Computed values

AsH3/C54-TiSi2(001) adsorption system with a bare substrate, coverage 0.64 per nm², intact by RPBE (remark: the thin slab distorts; the surface is metastable, as it has a lower form; at best metastable, as a reacted form is lower in r2SCAN+rVV10) => minimum As-Ti distance between adsorbate As and surface Ti 2.76 angstrom